Task: estimate the vdW-DF-cx+U result for LaPdSb [F-43m, No. 216] (lattice fixed to that of ErPdSb).
Answer: calculated electronic band gap 0.4 eV

Task: estimate the HSE12 result for PtCu [Pmma, No. 51].
Answer: calculated electronic band gap 0.0 eV

Q: What does DFT (r2SCAN) give for ordered Mg0.5Hg0.25Zn0.25Te0.5Se0.5 [Pmm2, No. 25]?
A: The calculated electronic band gap is 1.4 eV.

Task: estimate the hybrid DFT (HSE06) result for Ga6N2P2SbAs [P1].
Answer: calculated electronic band gap 0.0 eV

Q: What does HSE06+D3 give for Al2SeSCl2 [P-1, No. 2]?
A: The calculated electronic band gap is 4.8 eV.

Task: estimate the DFT (r2SCAN) result for CdAs2 [I4122, No. 98].
Answer: calculated electronic band gap 0.6 eV
When it is measured, the band gap is 1.0 eV (298 K).

Q: What does HISS+SOC give for ordered AuGe0.5Si0.5S2 [Fmm2, No. 42] (lattice fixed to that of Ag2GeSiS4)?
A: The calculated electronic band gap is 2.2 eV.

Task: estimate the optB86b-vdW result for Li2TiO3 [Cmmm, No. 65] (lattice fixed to that of Li2ZrO3).
Answer: calculated electronic band gap 1.7 eV